formula & symmetry & system & theory & remark & result \\
\hline
hexagonal GaN & #186 & Zn replacing Ga at a mixed edge–screw threading dislocation with an a+c Burgers vector, Burgers vector 1/3⟨11-23⟩, line along [0001], glide plane (1-100), lowest core structure found, one defect per 10.4 Å of line & r2SCAN meta-GGA & - & distance between zinc and its closest atom in the bulk, charge -1 2.02 Å; Löwdin charge of Zn in the bulk, charge state -1 1.50 e \\
cubic AlAs & #216 & substitutional Zn on the Al site at the As-core 90° Shockley partial, Burgers vector 1/6⟨112⟩, line along ⟨110⟩, glide plane (111), core structure: glide set, with the double-period reconstruction, one defect per 16.1 Å of line & r2SCAN meta-GGA & - & distance between zinc and its closest atom in the bulk, charge -1 2.45 Å; Löwdin charge of Zn in the bulk, charge state -1 1.26 e \\
interstitially incorporated Zn in amorphous MgSiO$_{3}$ & - & charge +2, mean over cells' lowest sites & r2SCAN meta-GGA & this method missed its lab check; a learned potential made the glass & minimum interatomic distance to Zn 1.88 Å \\